First-principles data

Crystal; Space group; System; Theory; Remark; Volume [Å³/atom]
Fe2Ni7; P-62m; -2.4% biaxial strain in the (10-10) plane; PET-OMat-S (machine-learned potential); -; 11
TaMoN2; No. 51; -; PBEsol; -; 10
Tl2NaSbO4; No. 82; -; GAM; -; 21
PbSnZnSe3; No. 107; -; PET-MAD-S 1.6 (machine-learned potential); -; 26
HfVAg; No. 129; -; HSE06; -; 17
Fe4Ga3Ge; No. 123; -; HSE06; doubtful: it relaxed to a cell whose proportions differ from the given one's by over 8%; 13
1T-HfSe2; P-3m1; -; r2SCAN+D3(BJ); -; 25
Cs2PdMgBr6; No. 139; -; PBEsol; -; 31
Al7N2P3As2; R3m; -; PET-OMAD-S (machine-learned potential); -; 18
ordered Hf1.5Zr3Ti1.5FeSe2; No. 157; at 1.5 GPa; HSE06; -; 18
SrAg3Al2; No. 191; +1.5% uniaxial strain along [0001]; HSE06; -; 21
Ta5W3; No. 123; -2.4% uniaxial strain along [001]; EAM (force field); -; 17
RuSn4; No. 152; -; PBEsol; -; 23
ordered Mo0.5W0.5Co2Ni; No. 65; +1.2% biaxial strain in the (010) plane; HSE06; -; 11
In2Al5P3Bi4; R3m; -; PBEsol; -; 28
RbLiPtF6; No. 149; -; AM05; -; 17